DFT results

compound & case & method & remark & result \\
\hline
bare monoclinic HfO2(-111) & one impact of a neutral 25 eV He atom, incident along the normal, on a line that passes 0.80 Å from O 1.2 Å below the top and 1.59 Å from Hf 1.2 Å below the top, slab at 0 K & PBEsol on r2SCAN geometries & not checked against measurements; one trajectory, not a mean & net reaction energy of the He impact, relaxed slab with He and all ejecta at rest, against the untouched slab and free projectile 1.03 eV \\
bare Si(100), with buckled dimers (p(2×2)) & one impact of a neutral 50 eV Ar atom, incident at 30° from the normal, on a line that passes 0.69 Å from Si at the top and 1.27 Å from Si 1.4 Å below the top, slab at 0 K & r2SCAN+rVV10 on r2SCAN geometries & not checked against measurements; not converged with the k-mesh; one trajectory, not a mean & post-impact energy of the relaxed slab and all species leaving it, kinetic energy excluded, with respect to the original slab and the isolated projectile 9.04 eV \\
low-quartz SiO$_2$(0001) with 9.7 geminal silanols per square nanometre, in which 6.3 OH per square nanometre have been exchanged for F & one impact of a neutral 50 eV Ar atom, incident along the normal, aimed at a point 0.1 Å from the highest Si atom, on a line that passes 1.10 Å from F 0.1 Å above the top and 1.50 Å from O 0.4 Å below the top, slab at 0 K & PBEsol on r2SCAN geometries & not checked against measurements; one trajectory, not a mean & post-impact energy of the relaxed slab and all species leaving it, kinetic energy excluded, with respect to the original slab and the isolated projectile 6.43 eV \\